AgAlCl4 (No. 12), two-dimensional (2D) nanosheet, 1 monolayer
functional: PBE+D3
EA: 2.90 eV

LiCuSn2 (No. 164), (11-20) surface, 8.5 Å thick film
functional: DFT (PBE)
work function φ: 4.05 eV

BaFe2S4 (No. 87), (100) surface, 7.3 Å thick film
functional: DFT-LDA
remark: doubtful
avg. NN distance rNN: 2.219 Å
film thickness (nucleus to nucleus): 6.703 Å
shortest interatomic distance: 2.064 Å

MgSiP2 (No. 166), (10-10) surface, 5.1 Å thick film
functional: DFT (PBE)
remark: doubtful
mean density of states in a window of roughly ±0.2 eV centred on EF: 0.257 states/eV per atom

rhombohedral MoS2, two-dimensional (2D) nanosheet, 2-layer
functional: r2SCAN meta-GGA
remark: doubtful
EA: 4.35 eV
measured: MoS2 (P63/mmc): electron affinity = 4 eV

2H-SnS2 (P-3m1), sheet, 2 layers
functional: r2SCAN+rVV10
ionization energy: 7.05 eV
measured: SnS2 (P-3m1): ionisation energy = 6.44 eV (single crystal, 300 K, slight surface contamination, possible band bending, XPS)

GaAlN2 (No. 156), (11-20) surface, 4.8 Å thick film
functional: r2SCAN+D3(BJ)
ionization energy: 5.67 eV

Al6Sb4AsP (No. 21)
functional: MACE-MPA-0+D3(BJ) (machine-learned potential)
B0: 69 GPa

LiPt2Sn (No. 194), (10-10) surface, 11.7 Å thick film
functional: r2SCAN+SOC
work function φ: 4.58 eV

Li3Pb (No. 225), neutral V(Pb) center, periodic cell with 32 atoms
functional: PW91
mean density of states in a window of roughly ±0.4 eV centred on EF: 0.325 states/eV per atom

Ge3SiO8 (No. 5), Al(Ge) center (site 2 of 2), sublattice concentration 1/6
functional: r2SCAN meta-GGA
net spin magnetisation per cell: 1 Bohr magnetons
maximum atom-resolved spin moment: 0.208 Bohr magnetons

In (No. 139), (001) surface, 11.2 Å thick film
functional: vdW-DF-cx
remark: doubtful
mean density of states in a window of roughly ±0.2 eV centred on EF: 0.512 states/eV per atom

Ge2SeS (No. 26), two-dimensional (2D) nanosheet, 2-layer
functional: rev-vdW-DF2
remark: doubtful
EA: 3.64 eV

TaNbP2 (No. 25), S(P) center (next to 2 Nb and 4 Ta), 25% S-doped
functional: DFT (PBEsol)
lattice parameter a: 3.289 Å
unit-cell edge length b: 3.284 Å
c-axis lattice parameter: 5.699 Å
average distance from the dopant site to its 6 nearest neighbors: 2.513 Å
ΔV/V (per-atom volumes): -0.789 %

Rb2K3Cl5 (No. 12), (010) surface, 8.0 Å thick film
functional: PBE0@PBE
ionization energy: 6.87 eV

AlGa2P2As (No. 44), O(P) center (next to 2 Al and 2 Ga), sublattice concentration 1/10
functional: DFT (PBE)
substitution energy E_sub: -1.07 eV